Crystal	Space group	Functional	Remark	Energy of mixing from GaAlTeS and GaAlSeS in the P3m1 structure [meV/atom]
Ga$_4$Al$_4$TeSe$_3$S$_4$	P3m1, trigonal	MS-PBEl	doubtful: it includes the strain energy of another functional's geometry	0.835
Ga$_4$Al$_4$Te$_3$SeS$_4$	P3m1, trigonal	M06-SX	doubtful: it includes the strain energy of another functional's geometry	1.861